At the r2SCAN meta-GGA level, Al<sub>2</sub>Pd<sub>2</sub>La (P4/nmm) shows a lowest optical phonon at the zone centre (negative if imaginary) of 58.31 cm⁻¹.
At the PET-OMAD-S (machine-learned potential) level, SnIn2GeP4 (Fmm2) shows a lowest optical phonon at the zone centre (negative if imaginary) of 58.63 cm⁻¹.
At the DFT (PBEsol) level, GaAl<sub>5</sub>Sb<sub>5</sub>As (P1) shows a lowest optical phonon at the zone centre (negative if imaginary) of 58.19 cm⁻¹.
According to MACE-MPA-0 (machine-learned potential), Cu<sub>4</sub>MoTi<sub>5</sub> (P4/mmm) has a lowest optical phonon at the zone centre (negative if imaginary) of 65.22 cm⁻¹.
According to HSE06 hybrid DFT, TaHf (Pm-3m) (-2.25% biaxial strain in the (001) plane, other dimensions held) has a lowest optical phonon at the zone centre (negative if imaginary) of 144.0 cm⁻¹.
According to PET-OMat-S (machine-learned potential), Ge2Si3C2 (R3m) has a lowest optical phonon at the zone centre (negative if imaginary) of 55.47 cm⁻¹.
At the HSE06 hybrid DFT level, MoTa<sub>4</sub>Nb (C2/m) shows a lowest optical phonon at the zone centre (negative if imaginary) of 110.6 cm⁻¹.
At the rVV10 level, C4H12F4O2S2Sn2 (P-1) shows a lowest optical phonon at the zone centre (negative if imaginary) of 52.02 cm⁻¹.
At the vdW-DF level, AlCuMg<sub>2</sub>Se<sub>4</sub> (I-42m) shows a lowest optical phonon at the zone centre (negative if imaginary) of 62.18 cm⁻¹.
At the SevenNet-0+D3(BJ) (machine-learned potential) level, LiLuF4 (P2/c) shows a lowest optical phonon at the zone centre (negative if imaginary) of 96.94 cm⁻¹.
At the PET-OMAD-S (machine-learned potential) level, Al<sub>5</sub>In<sub>2</sub>P<sub>6</sub>As (R3m) shows a lowest optical phonon at the zone centre (negative if imaginary) of 35.14 cm⁻¹.
According to HSE06 hybrid DFT, Ni<sub>2</sub>BeSi (P4/mmm) has a lowest optical phonon at the zone centre (negative if imaginary) of 146.2 cm⁻¹.
According to DFT (PBEsol), CaV<sub>2</sub>O<sub>6</sub> (calcium metavanadate) (C2/m) has a lowest optical phonon at the zone centre (negative if imaginary) of 142.8 cm⁻¹, a mean electronic relative permittivity of 5.298 and a long-wavelength refractive index (mean over directions) of 2.302.
At the MACE-MPA-0 (machine-learned potential) level, RuLaRbCsO<sub>6</sub> (F-43m) shows a lowest optical phonon at the zone centre (negative if imaginary) of 81.86 cm⁻¹.
According to DFT (PBEsol), Cd<sub>4</sub>S<sub>2</sub>SeTe (P3m1) has a lowest optical phonon at the zone centre (negative if imaginary) of 24.74 cm⁻¹.
At the PET-OMat-S (machine-learned potential) level, La<sub>4</sub>AsTe<sub>3</sub> (R-3m) shows a lowest optical phonon at the zone centre (negative if imaginary) of 52.48 cm⁻¹.